Calculated properties

We ran HSE06 on r2SCAN geometries on an O atom (bonded to 3 In and 1 Zn; 3.56 Å from the defect) (the higher in coupling of 2 such) at interstitial H (charge -1; as H on metal; nearest metals In at 1.7 Å, Ga at 1.9 Å, Ga at 2.9 Å, In at 3.4 Å and In at 3.5 Å) in InGaZnO$_{4}$ (amorphous) (remark: such values missed their lab check; a learned potential made the glass; usually not the lowest form at this charge) and found that its oxygen-17 quadrupolar coupling C_Q is 3.23 MHz.